DFT results

Ir substituting for Ru in Ca2LaRuO6 (R-3) (1 in 4) was studied in HSE06 (remark: doubtful), where its calculated widest gap near the Fermi level equals 1.233 eV.
The (101) face of PdNiSn4 (P4/mmm) (14.6 Å slab) was studied in HISS, where its calculated band gap equals 0.0 eV.